DFT results

Compound  Symmetry  Theory  Remark  Result
Zr4NbC5  I4/mmm  DFT-r2SCAN  -  elongation of the Wulff polyhedron 1.06; particle flatness (Wulff model) 1; area-averaged γ of the equilibrium crystal shape (ECS) 1.603 J m-2; formation energy of a 5 nm nanoparticle -0.740 eV atom⁻¹; sphericity of the Wulff shape 0.81
HfTaSe4  C2/m, No. 12  r2SCAN+rVV10  -  elongation of the Wulff polyhedron 1.19; particle flatness (Wulff model) 2.86; surface area fraction of the dominant form on the equilibrium crystal shape 56 %; area-averaged γ of the equilibrium crystal shape (ECS) 0.36 J m-2; formation energy of a 5 nm nanoparticle -1.113 eV atom⁻¹; sphericity of the Wulff shape 0.74
HfNi3Si2  C2/m, No. 12  DFT-r2SCAN  -  elongation of the Wulff polyhedron 1.03; particle flatness (Wulff model) 1.02; surface area fraction of the dominant form on the equilibrium crystal shape 34.1 %; area-averaged γ of the equilibrium crystal shape (ECS) 2.13 J m-2; formation energy of a 5 nm nanoparticle -0.512 eV atom⁻¹; sphericity of the Wulff shape 0.94
ThHfN2  R-3m, No. 166  DFT-r2SCAN  -  elongation of the Wulff polyhedron 1.03; particle flatness (Wulff model) 1; surface area fraction of the dominant form on the equilibrium crystal shape 86 %; area-averaged γ of the equilibrium crystal shape (ECS) 1.487 J m-2; formation energy of a 5 nm nanoparticle -1.614 eV atom⁻¹
BaIr2O6  R3, No. 146  DFT-r2SCAN  with most of the surface rearranged  elongation of the Wulff polyhedron 1.14; particle flatness (Wulff model) 1; surface area fraction of the dominant form on the equilibrium crystal shape 36 %; area-averaged γ of the equilibrium crystal shape (ECS) 0.914 J m-2; formation energy of a 5 nm nanoparticle -1.274 eV atom⁻¹; sphericity of the Wulff shape 0.95
YZr4N5  I4/m, No. 87  DFT-r2SCAN  -  elongation of the Wulff polyhedron 1; particle flatness (Wulff model) 1.02; area-averaged γ of the equilibrium crystal shape (ECS) 1.472 J m-2; formation energy of a 5 nm nanoparticle -1.760 eV atom⁻¹; sphericity of the Wulff shape 0.81
Sc6Se2S3  C2/m  r2SCAN+rVV10  -  elongation of the Wulff polyhedron 1.01; particle flatness (Wulff model) 1.005; area-averaged γ of the equilibrium crystal shape (ECS) 0.79 J m-2; formation energy of a 5 nm nanoparticle -1.687 eV atom⁻¹
Sr3CaIr2O9  P21/c, No. 14  DFT-r2SCAN  -  elongation of the Wulff polyhedron 1.11; particle flatness (Wulff model) 1.029; surface area fraction of the dominant form on the equilibrium crystal shape 20 %; area-averaged γ of the equilibrium crystal shape (ECS) 1.22 J m-2; formation energy of a 5 nm nanoparticle -2.058 eV atom⁻¹